Simulation summary

With MACE-MPA-0 (machine-learned potential), we obtain for InGa2AlO6 (space group R3, No. 146) ([1-100] axis strained uniaxially by +1.5%) an elastic strain energy of 1.684 meV/atom and a uniaxial stress (tension positive) of 3.429 GPa.

With DFT-r2SCAN, we obtain for GeSi2O6 (space group C2, No. 5) ((001) in-plane biaxial strain of -0.5%) a calculated band gap of 5.53 eV.